C₈H₁₂Cu₂O₈P₂ (space group P2₁/c, monoclinic) was studied in r2SCAN+rVV10, where its calculated minimum direct band gap equals 1.43 eV.

As1 La6 S2 Se3 (space group C2/m, monoclinic) was studied in r2SCAN+rVV10, where its main component V_zz of the EFG tensor at As equals -0.78 ×10²¹ V/m², its asymmetry parameter of the electric field gradient at As equals 0.93, its unsigned quadrupole coupling constant (QCC) of As equals 5.87 MHz, its highest nuclear quadrupole resonance frequency of arsenic equals 3.33 MHz, its main component V_zz of the EFG tensor at S equals -0.36 ×10²¹ V/m² and its asymmetry parameter of the electric field gradient at S equals 0.51.